First-principles data

Q: What does DFT-r2SCAN give for Si: the Si(001) surface with 1 Cl and 2 H added, structure 4fd27e?
A: The energy from the start is -1.51 eV.